Calculations on Ir3Ni2 [R-3m] with GGA-PBEsol yield an atomic volume of 13 Å³ per atom.
With GGA-PBEsol, we obtain for tetragonal Bi₄MgPb₂Zn [P4/mmm] (2 + 2 superlattice) a ΔEf of 0.0 eV/atom.
With r²SCAN, we obtain for Pt2In3Ga [Pn-3m] an a of 6.308 angstrom, a density of 10.64 g/cm³, an avg. NN distance rNN of 2.731 angstrom and an average distance between Pt and its 8 nearest neighbours of 2.731 angstrom.
Calculations on Nb2NiPt [P2/m] (4 + 4 superlattice) with PET-OMat-S (machine-learned potential) yield an atomic volume of 16 Å³ per atom.
With v2-sregTM, we obtain for tetragonal FeGeLa [P4/nmm] a density of states within about 0.4 eV of the Fermi energy of 0.879 states/eV per atom.
With SCAN+rVV10, we obtain for orthorhombic Al₃Nb₂Pt₃ [Pmmm] (1 + 1 superlattice) a density of states within about 0.4 eV of the Fermi energy of 0.685 states/eV per atom.
With GGA-PBEsol, we obtain for trigonal AlHfTi₆ [P3̄m1] (2 + 2 superlattice) a calculated E_gap of 0.0 eV.
Calculations on orthorhombic Ca₂InIr₂ [Immm] with PET-OMAD-S (machine-learned potential) yield a shear modulus (VRH average) of 36.76 GPa, an aggregate Young's modulus Y (VRH) of 96.81 GPa, a polycrystalline Poisson's ratio ν (Hill average) of 0.317, a longitudinal acoustic velocity (polycrystalline average) of 3.919 km/s, a shear sound speed (polycrystalline) of 2.030 km/s and a Debye temperature (elastic) of 243.1 K.